Crystal  Space group  System  Functional  Remark  Result
Ir3Ge  I4/mcm  (101) surface, ending in Ir over IrGe  r²SCAN  -  surface energy σ 2.11 J/m2
antimony trioxide (Sb$_2$O$_3$)  No. 56  point defect Sb$_{\mathrm{i}}$, in the growth that favours it most  r2SCAN with HSE06 band edges  -  E$_f$(q = +3, E$_F$ = E$_{VBM}$) -2.49 eV; E$_f$(q = +2, E$_F$ = E$_{VBM}$) -0.11 eV; E$_f$(q = +1, E$_F$ = E$_{VBM}$) 1.31 eV; E$_f$(q = 0, E$_F$ = E$_{VBM}$) 4.00 eV; E$_f$(q = -1, E$_F$ = E$_{VBM}$) 5.70 eV
hexagonal lanthanum oxide  No. 164  N$_{\mathrm{O}}$–Ge$_{\mathrm{La}}$  HSE06  Ge_La–N_O(+5) may not be converged  total spin moment for q = +5 1 μB
C15 ScAl2  Fd-3m  (110) surface, ending in half a plane of Al over ScAl  r²SCAN  -  electron work function 4.16 eV
LiNiH3  Pm-3m  (110) surface, ending in half a plane of H over LiNiH  r²SCAN  -  electron work function 4.71 eV
Heusler Ni$_2$NbSn  -  (100) surface plane, terminated by NbSn over 2 Ni  r²SCAN  -  electron work function 3.96 eV
periclase (magnesium oxide)  -  point defect C$_{\mathrm{i}}$  DD-RSH-CAM  -  zero-phonon line for electron capture in charge state +1 4.45 eV; reorganisation energy λ for electron capture by a centre of charge +1 1.84 eV; free-to-bound emission peak (radiative electron capture, initial q = +1) 2.60 eV; emission FWHM at 300 K for electron capture in charge state +1 1.14 eV
HfZrO4  Pc  Mg on Hf's site next to Y on Zr's site, an ordered alloy  HSE06  the host may rearrange around Mg_Hf–Y_Zr(+1); the host may rearrange around Mg_Hf(+1); a lower state of Mg_Hf(+1) may be missing; the host may rearrange around Y_Zr(+1)  pair binding energy (Fermi level at the host's own trapped hole's level, positive means attraction) 0.70 eV
Tl$_4$BiBr$_7$  No. 12  -  r2SCAN+rVV10  -  heat of formation -0.87 eV atom⁻¹
GdIn$_3$  No. 221  (111) surface plane, terminated by GdIn$_3$ over GdIn$_3$  r²SCAN  -  surface energy σ 0.78 J/m2
FeSi$_4$As$_4$  No. 1  point defect Te$_{\mathrm{As}}$, site 1a at 0.33 0.23 0.77, in the growth that favours it most  r2SCAN with HSE06 band edges  further charges may be stable  ΔH$_f$ (E$_F$ = E$_{VBM}$ + E$_g$/2) 0.67 eV
Ge4Se3S  P-1  Se vacancy, site 2i at 0.3 0.3 0.35  r2SCAN+rVV10 with HSE06 band edges  further charges may be stable  number of singly occupied orbitals in the +2 charge state 0.00; number of singly occupied orbitals in the 0 charge state 0.00; number of singly occupied orbitals in the -1 charge state 1; number of singly occupied orbitals in the -2 charge state 0.00